Calculations on an Al-on-Hf substitution in baddeleyite-type hafnia (charge +1, spin 1, about C1 symmetry, nucleus: O with 1 Al at 2.10 Å and 2 Hf at 2.25 to 2.36 Å, with the most spin) with r²SCAN on HSE06 geometries (remark: a lower, rearranged state exists) yield a nuclear quadrupole coupling constant of ¹⁷O of -12.0 MHz and a site spin magnetisation (Voronoi-cell integration) of 0.814 electrons. Calculations on the reaction Rh(EtCp)(chd)* + O* → Rh(cyclo[C(CHCH3)CHCHCHCH])(chd)* + OH* on Rh(111) (chd: 1,3-cyclohexadiene) with harmonic transition-state theory on optB88-vdW//rev-vdW-DF2 (remark: the same calculation in rev-vdW-DF2 missed its lab check on barriers) yield a log10 of the forward rate constant in site⁻¹ s⁻¹ at 200 °C and unit coverages of 2.8, a log10 of the forward rate constant in site⁻¹ s⁻¹ at 300 °C and unit coverages of 4.6, a log10 of the forward rate constant in site⁻¹ s⁻¹ at 400 °C and unit coverages of 5.9 and a lg(k_rev/s⁻¹) at 300 °C, site-normalised, unit coverages of -10.4. With PBEsol + a wind-force scattering model, we obtain for the jump of one solute Ga atom into a neighboring Mo vacancy in Mo (Im-3m) (2.73 Å jump with fractional vector 0.5, 0.5, 0.5) (remark: the same calculation in r2SCAN missed its lab check; its sign is often wrong in transition metals) an electromigration wind-force coefficient K, Z*_wind × ρ, with j parallel to the jump vector (negative = force in the direction of electron flow) of 39 μΩ-cm. With PBE0-D3(BJ), we obtain for the gas-phase reaction SeBr2 + H2O → SeBr(OH) + HBr (remark: not checked against measurements) a ΔH_298K for the reaction of 66.8 kJ mol⁻¹ and a molar reaction entropy Δ_rS_m at 298 K and 1 bar of 3 J/(mol K). Calculations on the transfer of one Cl atom from adsorbed SiCl₂N(C(CH₃)(NCH(CH₃)₂))(CH(CH₃)₂) to the Ni-terminated δ-Ni₂Si(100) surface (cell axes b < a < c) to leave adsorbed SiClN(C(CH₃)(NCH(CH₃)₂))(CH(CH₃)₂) with rev-vdW-DF2 (remark: this method missed its lab check; the barrier may be too low, as DFT didn't follow the whole path) yield a transition-state energy relative to the adsorbed reactant of 0.22 eV. With HISS, we obtain for substitutional F at the O site in amorphous InGaZnO₄ quenched at 3 K/ps (where the removed O had bonds to Zn (2.02 and 2.10 Å) and In (2.07 and 2.12 Å)) (remark: a learned potential made the glass; not checked against measurements; one site in one model) an incorporation energy of ½F₂ into the O vacancy (initial charge 0, final charge +1, Fermi energy at the CBM, negative if exothermic) of -4.09 eV and an incorporation energy of ½F₂ into the O vacancy (initial charge +2, final charge +1, Fermi energy at the CBM, negative if exothermic) of -5.19 eV. With hybrid DFT (HSE06), we obtain for C adsorbed on free-standing single-layer 2H-MoS₂ (remark: the same atoms are lower as another defect; such values missed their lab check) a double donor level (2+/+) above E_v of -0.17 eV, a double donor level (2+/+) below E_c of 2.39 eV, a vacuum-referenced (+2/+1) charge transition level of -6.54 eV, a donor level (+/0) above E_v of 0.78 eV, a donor level (+/0) below E_c of 1.44 eV and a vacuum-referenced (+1/0) charge transition level of -5.60 eV. With rev-vdW-DF2, we obtain for CH₃ adlayer on the Al-terminated Al₃Ta (110) facet (lateral cell area: 1.4 nm²) (remark: the surface itself rearranges; may be far too high, as forms that rebuild the surface were set aside) a surface work function at 12.9 adsorbates/nm² of 4.49 eV and a mean Bader charge per adsorbate at 12.9 per nm² of -0.75 e. Calculations on the gas-phase dissociation SiMe3(SMe)⁺ → SiMe2(SMe)⁺ + CH3 with ωB97M-V//ωB97X-D3(BJ) (remark: not checked against measurements) yield a reaction energy for dissociation at 0 K of 1.51 eV. Calculations on the reaction H* + H* → H2(g) (recombinative desorption) at neighbouring atoms of two dimers in one row (Si-H and Si-H) on otherwise clean Si(001)-2×1 with its in-plane lattice constant strained by +1.5% (lateral cell area of 2.44 nm²) with transition-state theory on rev-vdW-DF2//r²SCAN+rVV10 (remark: r2SCAN+rVV10 missed its lab check on barriers; a bare dimer is flat rather than buckled in some state; on this stretched face a flat dimer may be lower) yield a decadic logarithm of the kinetic constant for passing over the barrier, k in s⁻¹, at 400 °C of -0.8, a decadic logarithm of the kinetic constant for passing over the barrier, k in s⁻¹, at 600 °C of 2.6, a decadic logarithm of the kinetic constant for passing over the barrier, k in s⁻¹, at 800 °C of 4.7 and a decadic logarithm of the kinetic constant for passing over the barrier, k in s⁻¹, at 1000 °C of 6.2. With rev-vdW-DF2, we obtain for the reaction CHNH* → CNH* + H* on Al-terminated θ-CuAl2(001) (remark: this method missed its lab check) a transition-state energy relative to the adsorbed reactant of 1.56 eV. Calculations on gaseous TaCl(NH2) (name: amidochlorotantalum) with binary-encounter-Bethe (BEB) theory on Hartree-Fock orbitals with an ωB97M-V threshold (remark: not checked against measurements; Hartree-Fock's electronic state may differ from DFT's; a ground state's spin is unsure; spin-contaminated) yield a peak electron-impact total ionization cross section (TICS) of 11.1 Å² and an incident electron energy at maximum ionization cross section of 66 eV. Calculations on the gas-phase reaction GeH3(NiPr2) → GeH2 + HNiPr2 with r²SCAN-D4//PBE0-D3(BJ) (remark: not checked against measurements) yield an enthalpy of activation, ΔH‡, at T = 298 K for one step of 191.3 kJ mol⁻¹. With a collision-limit estimate on CCSD(T)//PBE0-D3(BJ), we obtain for the gas-phase reaction PH2(OSiMe3) → PH2 + OSiMe3 (remark: not checked against measurements) a log10 k_∞ (s⁻¹), upper bound, 200 °C of -24.2, a log10 k_∞ (s⁻¹), upper bound, 300 °C of -16.7 and a log10 k_∞ (s⁻¹), upper bound, 400 °C of -11.5. With rev-vdW-DF2, we obtain for the reaction SiCl* + H* → HCl* + Si* on Si-terminated C54-TiSi2(111) (remark: not checked against measurements; the surface itself rearranges) a reaction energy E_rxn, non-interacting separate adsorbates of 1.09 eV. Calculations on [MoO₂(C₆H₅O₇)(OH)]2- (solvent: water) (distorted octahedral, singlet, ligand bound by 1 alcohol O and 2 carboxyl O, protonated at carboxyl O; ligand, in any protonation state: citrate) with B3LYP-D4/C-PCM with no outer waters yield a r(O–H) for the most positive H of 0.972 Å, a zero-point energy of 361.6 kJ mol⁻¹ and a coordination number of the Mo center of 6. Calculations on the reaction SiI₃CH₃* → CH₃* + SiI₃* on Si-terminated PtSi(011) (axes b < a < c) with harmonic transition-state theory on r²SCAN+rVV10//rev-vdW-DF2 (remark: the same calculation in rev-vdW-DF2 missed its lab check on barriers; a pose with a barely broken bond is lower; only an estimate, as no saddle converged; further bonds break past the saddle) yield a lg(k_rev/s⁻¹) at 300 °C, site-normalised, unit coverages of -15.2. With r²SCAN+rVV10, we obtain for Hf(OMe)4 adsorbed on amorphous Al2O3 with 7.2 OH per nm² (molecular adsorption, coverage 0.90 nm⁻²) (remark: partly dissociated, with a bond stretched by over 18%; one small patch, and a learned potential made the glass; the surface is metastable, as it has a lower form; a bond of the surface opens) a net Bader charge of the adsorbate of -0.21 e and an adsorption-induced vacuum level shift of -0.35 eV. Calculations on initially bare monoclinic ZrO2(-111), after adsorbing 0.8 HBr per nm² (1.33 nm² cell) with r²SCAN+rVV10 yield a mean net atomic charge (Bader) before modification, surface Zr that gains 1 added Br neighbours of 2.65 e, a mean Bader charge of surface Zr bonded to 1 added Br, after modification of 2.63 e, a ⟨d(Zr–O)⟩ of the intact back bonds before modification for surface Zr bonded to 1 of the added Br atoms of 2.115 Å and a mean bond distance from surface Zr carrying 1 added Br to its back-bonded O neighbors, intact bonds, after modification of 2.165 Å. With DD-PBE0 on r²SCAN+rVV10 geometries, we obtain for orthorhombic CaTiO3 (Pnma) a theoretical energy band gap of 3.9 eV. Experiment gives CaTiO3 (Pnma) a band gap of 3.6 eV (approximate). With r²SCAN+rVV10, we obtain for a SrRuO₃/t-BaTiO₃ (P4mm)/SrRuO₃ (001) junction with SrO-terminated electrodes at zero bias (short circuit) (17 cation planes thick, ending in TiO2, cubic perovskite SrRuO3 strained to fit the film, abrupt single-domain model, with Al in place of all the outermost cations at its top interface, polarized toward the top interface, planes counted from the interface that the polarization points away from) (remark: not checked against measurements) a layer-projected DOS at the Fermi energy, cation layer 7 of 8e-07 per eV per cation, a layer-projected DOS at the Fermi energy, cation layer 8 of 1.8e-08 per eV per cation, a layer-projected DOS at the Fermi energy, cation layer 9 of 8.3e-07 per eV per cation, a layer-projected DOS at the Fermi energy, cation layer 10 of 4.4e-08 per eV per cation, a layer-projected DOS at the Fermi energy, cation layer 11 of 9e-06 per eV per cation and a layer-projected DOS at the Fermi energy, cation layer 12 of 1.3e-06 per eV per cation. With DFT (r2SCAN), we obtain for a Ga atom (bonded to 5 O; to 6 O without the defect; 2.05 Å from the defect) at an O vacancy holding one H (charge +1; as H on metal; the missing O was bonded to 3 In and 1 Ga; nearest metals Ga at 2.1 Å, In at 2.2 Å, In at 2.3 Å, In at 2.6 Å and Zn at 3.6 Å) in amorphous In-Ga-Zn oxide (In:Ga:Zn = 3:2:1) (remark: not checked against measurements; a learned potential made the glass; without the cell's charged background, about 0.2 eV higher per unit of positive charge; with the core hole its sign may differ) a ΔE_B(Ga 1s, initial state) with respect to the pristine-film Ga average of 0.07 eV and an initial-state contribution to the Ga 1s binding energy shift, referenced to the same atom with no defect present of 0.34 eV. With DFT-PBEsol, we obtain for a Ni-site vacancy in Al₃Ni (#62) (remark: the same calculation in r2SCAN missed its lab check on diffusion in compounds; a lower path may exist) an energy barrier for migration in the a direction, E_m of 2.62 eV, an E_a for diffusion ∥ a, including the formation energy, stoichiometric material at 300 °C of 3.68 eV, an E_m along c of 2.62 eV and a Q∥c (formation plus migration), stoichiometric crystal at 300 °C of 3.68 eV. Calculations on gaseous RuOI2 (name: diiodooxoruthenium) with PBE0-D3(BJ)//ωB97X-D3(BJ) (remark: not checked against measurements; probably a little low, as the bonds to iodine come out too short) yield an anion vertical detachment energy of 3.15 eV.